DFT results

Formula  Symmetry  System  Functional  Remark  Result
titanium tin selenide (TiSn<sub>2</sub>Se<sub>6</sub>)  No. 12  -  OFR2  doubtful: it includes the strain energy of another functional's geometry  ΔH<sub>f</sub> -0.6 eV per atom
half-Heusler ZrPtSn  -  -3% uniaxial strain along [001]  BEEF-vdW  without LO-TO splitting  highest Γ-point phonon frequency 198 1/cm
Sn<sub>4</sub>PbGeSi<sub>2</sub>  No. 8  +1.5% biaxial strain in the (001) plane  r2SCAN  -  distance from silicon to the furthest atom in its first coordination sphere 2.712 Å; strain component in the direction normal to (001) -1.212 %
PbGe<sub>2</sub>Si<sub>5</sub>  No. 121  -  MN15-L  -  directionally averaged hole effective mass (harmonic mean) 0.195 m₀
strontium calcium oxide (Sr<sub>5</sub>CaO<sub>6</sub>)  No. 12  -  PBEsol  -  ΔH<sub>f</sub> -2.8 eV per atom
Mg<sub>5</sub>S<sub>3</sub>SeTe  No. 44  +6.75% shear strain between [100] and [010]  r2SCAN  -  static ε<sub>r</sub> 7
Ca<sub>4</sub>H<sub>6</sub>BrCl  No. 12  -0.75% biaxial strain in the (010) plane  r²SCAN+D3(BJ)  -  energy difference ΔE with respect to the unstrained lattice 0.506 meV atom⁻¹; mean in-plane stress (negative in compression) -0.769 GPa
intermetallic Sr<sub>2</sub>AuZn  No. 160  -  HSEsol  -  V/N 34 Å³/atom
Cs2HgSiSe4  I-42m  -  HISS  -  bulk elastic modulus 21 GPa
nickel lead oxide (Ni<sub>2</sub>PbO<sub>4</sub>)  No. 227  -  HSE06  -  Poisson's ratio ν<sub>H</sub> in the Hill approximation 0.364; polycrystalline longitudinal sound velocity 5.470 km s⁻¹; aggregate shear-wave velocity V<sub>S</sub> 2.531 km s⁻¹; Debye temperature from elastic constants 374.3 K
wolframite-type scandium niobate  No. 13  -  SevenNet-l3i5 (machine-learned potential)  -  V/N 12 Å³/atom
yttrium zirconium boride (YZrB<sub>4</sub>)  No. 71  -  r2SCAN  -  DOS near E<sub>F</sub> (about ±0.2 eV) 0.198 states/eV per atom; direction-averaged Drude plasma frequency 4.978 eV; directionally averaged resistivity–mean free path product 14.70 10⁻¹⁶ Ω m²
Al4AsSb3  Amm2  at 3 GPa  r2SCAN  -  a 4.220 Å; b-axis length 8.445 Å; unit-cell edge length c 11.93 Å; crystal density 4.283 g/cc; average nearest-neighbor distance ⟨d<sub>NN</sub>⟩ 2.538 Å; shortest Al nearest-neighbour distance 2.473 Å
WMoSe<sub>3</sub>Te  No. 156  -  HSE06+D3(BJ)  -  calculated electronic band gap 1.0 eV
Sc2Se2Te  Immm  -  GAM  -  directionally averaged hole effective mass (harmonic mean) 0.263 m₀; VRH shear modulus G 23.53 GPa; VRH Young's modulus 58.55 GPa; Poisson's ratio ν<sub>H</sub> in the Hill approximation 0.244; polycrystalline longitudinal sound velocity 3.995 km s⁻¹
BaSrLaTaO<sub>6</sub>  No. 8  -  WC  doubtful: it includes the strain energy of another functional's geometry  ΔH<sub>f</sub> -3.1 eV per atom